Crystal	Space group	Case	Functional	Remark	Result
the reaction SiH2F2* → SiH2F* + F* on Si-terminated tetragonal WSi2(112)	-	-	harmonic transition-state theory on rev-vdW-DF2	this method missed its lab check on barriers	log10 of the forward rate constant in s⁻¹ (200 °C) 5.6; log10 of the forward rate constant in s⁻¹ (300 °C) 6.5; log10 of the forward rate constant in s⁻¹ (400 °C) 7.2; log10 of the backward rate constant in s⁻¹ (300 °C, per site at unit coverages) -1.3; log10 of the reaction probability per collision from the gas (300 °C) -6.6
gas-phase abstraction from SiHCl3 by atomic hydrogen to form SiCl3 and H2	-	-	transition-state theory with Eckart tunneling on ωB97M-V//ωB97X-D3(BJ)	-	log10 of the reaction probability per collision (100 °C, high-pressure limit) -4.0; log10 of the reaction probability per collision (200 °C, high-pressure limit) -3.6; log10 of the reaction probability per collision (300 °C, high-pressure limit) -3.2; log10 of the reaction probability per collision (400 °C, high-pressure limit) -3.0
SrPd5	P6/mmm	(10-11) top surface, current in that plane and perpendicular to [-12-10], single crystal with fully diffuse surfaces	r2SCAN + a Boltzmann size-effect model	not checked against measurements; its bulk resistivity comes from a calculation that missed its lab check	thin-film resistivity at 295 K (5 nm thick) 35.3 μΩ cm; thin-film resistivity at 295 K (10 nm thick) 27.3 μΩ cm; thin-film resistivity at 295 K (20 nm thick) 23.3 μΩ cm
bond scission in a free As(SH)3 molecule to form As(SH)2 and SH	-	-	PBE0-D3(BJ)//ωB97X-D3(BJ)	not checked against measurements	bond dissociation energy at 0 K 2.45 eV